First-principles data

| Compound | Symmetry | Method | Result |
|---|---|---|---|
| Lu2Ir3Si5 | Ibam | r2SCAN meta-GGA | wavelength of the dip in reflectivity 510 nm; R_min at the reflectivity dip 36 % |
| CaFeNiSi₂ | I-4m2 | r2SCAN meta-GGA | magnetic moment per atom 0.00 Bohr magnetons per atom |
| Cs₄CuNaO₂Se | P4/mmm | r²SCAN+rVV10 | energy separation between the two highest valence bands 0.00 eV |
| Rb2NpSnSe4 | P2/m | r²SCAN+rVV10 shifted to the HSE06 gap | refractive index extrapolated to infinite wavelength 2.72; ε_inf 7.39; refractive index at 589 nm 2.65; long-wavelength birefringence 0.608; birefringence (λ = 589 nm) 0.170; lowest photon energy with direct absorption coefficient α_dir ≥ 1 μm⁻¹ 1.06 eV |
| Cl₆NiRhTl | P312 | r²SCAN+U+rVV10 | first-neighbor distance r(Rh–Cl) 2.35 Å; first-neighbor distance r(Ni–Cl) 2.40 Å; first-neighbor distance r(Tl–Cl) 3.13 Å |
| AlBa₂NbS₆ | R-3m | r2SCAN meta-GGA | ΔE_hull 87 meV atom⁻¹; cohesive energy per atom 4.85 eV atom⁻¹; mass density 4.22 g/cm³ |
| La3Ga2Si2 | C2/m | r2SCAN meta-GGA | interband part of Im ε(ω) at a photon energy of 0.5 eV 34; interband part of Im ε(ω) at a photon energy of 0.75 eV 40; interband part of Im ε(ω) at a photon energy of 1 eV 31; interband part of Im ε(ω) at a photon energy of 1.25 eV 22; interband part of Im ε(ω) at a photon energy of 1.5 eV 22; interband part of Im ε(ω) at a photon energy of 2 eV 19 |
| B₂MoTa₂ | P4/mbm | r2SCAN meta-GGA | abs(CQ) for Mo 0.683 MHz; highest pure quadrupole resonance frequency of molybdenum 0.205 MHz; principal EFG component Vzz at the B site -0.19 ×10²¹ V/m²; B-site field-gradient asymmetry parameter 0.97; abs(CQ) for B 0.189 MHz; highest pure quadrupole resonance frequency of boron 0.109 MHz |
| As₄CuSn₃ | Pmn2₁ | r²SCAN+rVV10 | density of states at the Fermi level with spin-orbit coupling 0.28 per eV per atom |
| Y8NiSe4S3 | R-3m | r2SCAN meta-GGA | mean Bader effective charge QB of Y 1.71 e; mean Bader effective charge QB of Ni -2.45 e; mean Bader effective charge QB of Se -1.54 e; mean Bader effective charge QB of S -1.69 e |
| TiTaNbRh | P4mm | r2SCAN meta-GGA | abs(CQ) for Ta 229 MHz; highest pure quadrupole resonance frequency of tantalum 49.0 MHz; principal EFG component Vzz at the Nb site 9.89 ×10²¹ V/m²; Nb-site field-gradient asymmetry parameter 0.00; abs(CQ) for Nb 76.6 MHz; highest pure quadrupole resonance frequency of niobium 12.8 MHz |
| AgInSr₂ | Fm-3m | r2SCAN meta-GGA | interband part of Im ε(ω) at a photon energy of 0.5 eV 79; interband part of Im ε(ω) at a photon energy of 0.75 eV 18; interband part of Im ε(ω) at a photon energy of 1 eV 8.6; interband part of Im ε(ω) at a photon energy of 1.25 eV 6.3; interband part of Im ε(ω) at a photon energy of 1.5 eV 6.2; interband part of Im ε(ω) at a photon energy of 2 eV 9.8 |